crystal	theory	result
InGaAs (In content 12.5%)/In0.125Ga0.875As0.6875Sb0.3125 interface, coherently strained to (001)-oriented GaAs	HSE06+SOC	CBM of In0.125Ga0.875As0.6875Sb0.3125 relative to In0.125Ga0.875As 0.112 eV; VBM of In0.125Ga0.875As relative to In0.125Ga0.875As0.6875Sb0.3125 -0.457 eV; calculated energy gap of In0.125Ga0.875As 1.09 eV; calculated energy gap of In0.125Ga0.875As0.6875Sb0.3125 0.745 eV
InAs/In0.3125Al0.6875As0.3125Sb0.6875 interface, coherently strained to (001)-oriented In0.625Al0.375As	HSE06+SOC	CBM of In0.3125Al0.6875As0.3125Sb0.6875 relative to InAs 1.21 eV; VBM of InAs relative to In0.3125Al0.6875As0.3125Sb0.6875 -0.282 eV; calculated energy gap of InAs 0.319 eV; calculated energy gap of In0.3125Al0.6875As0.3125Sb0.6875 1.25 eV
CdSTe (Te content 75%)/CdSeTe (Te content 62.5%) interface, coherently strained to (001)-oriented CdSe0.375Te0.625	HSE06+SOC	CBM of CdSe0.375Te0.625 relative to CdS0.25Te0.75 -0.0435 eV; VBM of CdS0.25Te0.75 relative to CdSe0.375Te0.625 0.0388 eV; calculated energy gap of CdS0.25Te0.75 1.15 eV; calculated energy gap of CdSe0.375Te0.625 1.15 eV
Zn0.3125Cd0.6875Se/Zn0.375Cd0.5Mg0.125Se on Zn0.375Cd0.625Se(001)	HSE06+SOC	CBM of Zn0.375Cd0.5Mg0.125Se relative to Zn0.3125Cd0.6875Se 0.181 eV; VBM of Zn0.3125Cd0.6875Se relative to Zn0.375Cd0.5Mg0.125Se 0.115 eV; calculated energy gap of Zn0.3125Cd0.6875Se 1.57 eV; calculated energy gap of Zn0.375Cd0.5Mg0.125Se 1.87 eV
SiGe (Ge content 62.5%)/SiGe (Ge content 6.25%) interface, coherently strained to (001)-oriented Si	HSE06+SOC	CBM of Si0.9375Ge0.0625 relative to Si0.375Ge0.625 -0.211 eV; VBM of Si0.375Ge0.625 relative to Si0.9375Ge0.0625 0.591 eV; calculated energy gap of Si0.375Ge0.625 0.693 eV; calculated energy gap of Si0.9375Ge0.0625 1.07 eV
In0.3125Ga0.6875As0.375Sb0.625/In0.5625Al0.4375As0.125Sb0.875 on InAs(001)	HSE06+SOC	CBM of In0.5625Al0.4375As0.125Sb0.875 relative to In0.3125Ga0.6875As0.375Sb0.625 0.637 eV; VBM of In0.3125Ga0.6875As0.375Sb0.625 relative to In0.5625Al0.4375As0.125Sb0.875 -0.0549 eV; calculated energy gap of In0.3125Ga0.6875As0.375Sb0.625 0.308 eV; calculated energy gap of In0.5625Al0.4375As0.125Sb0.875 0.890 eV
InGaAs (In content 93.75%)/AlAsSb (Sb content 25%) interface, coherently strained to (001)-oriented AlAs0.375Sb0.625	HSE06+SOC	CBM of AlAs0.75Sb0.25 relative to In0.9375Ga0.0625As 0.884 eV; VBM of In0.9375Ga0.0625As relative to AlAs0.75Sb0.25 0.154 eV; calculated energy gap of In0.9375Ga0.0625As 0.334 eV; calculated energy gap of AlAs0.75Sb0.25 1.37 eV
In0.4375Ga0.5625As0.6875P0.3125/InAlP (In content 37.5%) interface, coherently strained to (001)-oriented GaAs	HSE06+SOC	CBM of In0.375Al0.625P relative to In0.4375Ga0.5625As0.6875P0.3125 0.215 eV; VBM of In0.4375Ga0.5625As0.6875P0.3125 relative to In0.375Al0.625P 0.789 eV; calculated energy gap of In0.4375Ga0.5625As0.6875P0.3125 1.14 eV; calculated energy gap of In0.375Al0.625P 2.14 eV